First-principles data

Compound	Case	Theory	Remark	Core-level Mg 2p3/2 binding-energy shift (relative to the substrate's own line) [eV]
clean MgO(100)	surface Mg atom (bonded to 5 O, and to N of the adsorbate; 0.2 Å above the adsorbate-free surface's top heavy atom; one of 3 alike) beside intact adsorbed Ti(NMe2)4, at a coverage of 0.71/nm²	HSE06 ΔSCF on r²SCAN+rVV10 geometries	its lab check passed, but had no case like this	0.43